Calculated properties

According to PBEsol, HfNb2VO8 (P2/m) has a mean separation ⟨d⟩ between niobium and its 6 closest neighbors of 2.019 Å.
According to PBEsol, TiNbO4 (Pc) has a mean separation ⟨d⟩ between niobium and its 6 closest neighbors of 2.006 Å.
At the r2SCAN level, monoclinic TaNbP₂ (Pc) shows a mean separation ⟨d⟩ between niobium and its 6 closest neighbors of 2.537 Å and a mean separation ⟨d⟩ between tantalum and its 6 closest neighbors of 2.536 Å.
According to PBEsol, monoclinic YNbO₄ (P2₁/c) has a mean separation ⟨d⟩ between niobium and its 6 closest neighbors of 1.995 Å.
According to r2SCAN, monoclinic W₂NbC₃ (Cm) has a mean separation ⟨d⟩ between niobium and its 6 closest neighbors of 2.260 Å.
According to PBE, monoclinic Nb₄As₃P (C2) has a mean separation ⟨d⟩ between niobium and its 6 closest neighbors of 2.613 Å.
At the PBE+D3(BJ) level, triclinic NbWMo₂O₈ (P1) shows a mean separation ⟨d⟩ between niobium and its 6 closest neighbors of 2.069 Å.
According to PBEsol, Nb3WO8 (C2/m) has a mean separation ⟨d⟩ between niobium and its 6 closest neighbors of 2.048 Å.
According to PBEsol, orthorhombic Ta₂NbN₅ (Cmc2₁) has a mean separation ⟨d⟩ between niobium and its 6 closest neighbors of 2.091 Å.
At the PBEsol level, Ta3Nb3As2P4 (Cm) shows a mean separation ⟨d⟩ between niobium and its 6 closest neighbors of 2.547 Å and a mean separation ⟨d⟩ between tantalum and its 6 closest neighbors of 2.550 Å.
At the PBEsol level, monoclinic TaNb₂AsP₂ (Cm) shows a mean separation ⟨d⟩ between niobium and its 6 closest neighbors of 2.546 Å and a mean separation ⟨d⟩ between tantalum and its 6 closest neighbors of 2.555 Å.
At the r2SCAN level, Ta3NbAsP3 (Cm) shows a mean separation ⟨d⟩ between niobium and its 6 closest neighbors of 2.556 Å and a mean separation ⟨d⟩ between tantalum and its 6 closest neighbors of 2.556 Å.
According to PBEsol, orthorhombic Hf₂NbC₃ (Immm) has a mean separation ⟨d⟩ between niobium and its 6 closest neighbors of 2.259 Å.
According to r2SCAN, orthorhombic Sc₂TaNbO₈ (C222) has a mean separation ⟨d⟩ between niobium and its 6 closest neighbors of 1.986 Å.
At the PBEsol level, Ta3HfNbC5 (Cm) shows a mean separation ⟨d⟩ between niobium and its 6 closest neighbors of 2.284 Å and a mean separation ⟨d⟩ between hafnium and its 6 closest neighbors of 2.320 Å.
According to r2SCAN+D3(BJ), monoclinic Nb₂W₂SSe₇ (Pm) has a mean separation ⟨d⟩ between niobium and its 6 closest neighbors of 2.575 Å.
According to r2SCAN, Ti4Ta2NbMoC8 (Pm) has a mean separation ⟨d⟩ between niobium and its 6 closest neighbors of 2.213 Å and a mean separation ⟨d⟩ between molybdenum and its 6 closest neighbors of 2.206 Å.